adsorbed Mg_6 cluster on the clean (001) surface of C54-type TiSi2 | r²SCAN+rVV10 (remark: the thin slab distorts; the surface is metastable, as it has a lower form; this method missed its lab check; reactions weren't searched for, so a lower one may exist) | energy of the surface-bond-breaking configuration relative to the lowest-energy intact configuration: -0.53 eV
4-atom Re cluster on β-Si3N4(10-10) with 4.5 NH2 and 4.5 NH per nm² | r²SCAN+rVV10 (remark: this method missed its lab check; reactions weren't searched for, so a lower one may exist) | energy of the surface-bond-breaking configuration relative to the lowest-energy intact configuration: -0.87 eV